α-Al2O3 in R-3c, Cu on Al's site, charge 0, spin 1, about C3 symmetry, nucleus: Al with 6 O at 1.86 to 1.97 Å, 2.79 Å from the atom with the most spin, mean of 3 alike | DD-PBE0 on HSE06 geometries (remark: the isotropic part lacks core polarization) | isotropic ²⁷Al hyperfine coupling a: -4.01 MHz | axial ²⁷Al hyperfine coupling b (A∥ = a + 2b): 0.63 MHz
wurtzite AlN in P63mc, P on Al's site, charge +1, spin 1/2, about Cs symmetry, nucleus: Al with 4 N at 1.86 to 1.93 Å, 3.15 Å from the atom with the most spin, mean of 2 alike | r²SCAN on HSE06 geometries (remark: this charge is never the stable one; the isotropic part lacks core polarization) | isotropic ²⁷Al hyperfine coupling a: 26.6 MHz | axial ²⁷Al hyperfine coupling b (A∥ = a + 2b): 1.98 MHz